Q: What does r²SCAN give for an O atom occupying a N lattice site (O_N) (next to 3 Hf and 3 V) in HfV3Ga2N2 (space group #156) (1/8 substitution)?
A: The electronic DOS in a window of about ±0.4 eV centered on the Fermi energy is 0.674 states/eV per atom.

Task: estimate the v2-sregTM result for Al4Ti3C6 (space group R-3m).
Answer: electronic DOS in a window of about ±0.4 eV centered on the Fermi energy 0.167 states/eV per atom

Task: estimate the optB86b-vdW result for Au6CuSn12 (space group R-3) (remark: doubtful).
Answer: electronic DOS in a window of about ±0.4 eV centered on the Fermi energy 0.406 states/eV per atom

Task: estimate the HISS result for Co7Pd4Ni3 (space group #156) (remark: doubtful: the cell isn't fully relaxed).
Answer: electronic DOS in a window of about ±0.4 eV centered on the Fermi energy 0.319 states/eV per atom, spin polarization near EF -31.56 % and largest single-site spin moment (m_max) 2.396 Bohr magnetons

Task: estimate the r²SCAN result for a Cd atom occupying an Au lattice site (Cd_Au) in Sr2AuGe3 (space group #69) (1/4 substitution).
Answer: electronic DOS in a window of about ±0.4 eV centered on the Fermi energy 0.244 states/eV per atom

Q: What does SCAN give for Y substituting for Pt in Ti3Pt (space group Pm-3n) (25% Y) (remark: doubtful: the average over energy may be far from the value at the Fermi level itself, and can even change the other way)?
A: The electronic DOS in a window of about ±0.4 eV centered on the Fermi energy is 1.141 states/eV per atom.

Q: What does LDA give for MgGa3 (space group #139)?
A: The electronic DOS in a window of about ±0.4 eV centered on the Fermi energy is 0.355 states/eV per atom.

Q: What does HSE06 give for a neutral Ni-on-Pt antisite in PtNiCu6 (space group C2/m) (32-atom cell)?
A: The electronic DOS in a window of about ±0.4 eV centered on the Fermi energy is 0.272 states/eV per atom.

Task: estimate the r²SCAN+rVV10 result for Ge3Si7C2 (space group Cm).
Answer: electronic DOS in a window of about ±0.4 eV centered on the Fermi energy 0.053 states/eV per atom

Task: estimate the WC result for TaNbW6 (space group P4/mmm).
Answer: electronic DOS in a window of about ±0.4 eV centered on the Fermi energy 0.412 states/eV per atom

Q: What does r²SCAN+SOC give for a neutral Zr vacancy in ZrPd2Sb (space group P63/mmc) (32-atom cell)?
A: The electronic DOS in a window of about ±0.4 eV centered on the Fermi energy is 0.553 states/eV per atom.

Task: estimate the r²SCAN result for a Mg atom occupying an In lattice site (Mg_In) (4-fold site) in In2Ga2N3As (space group #160) (1/8 substitution).
Answer: electronic DOS in a window of about ±0.4 eV centered on the Fermi energy 0.062 states/eV per atom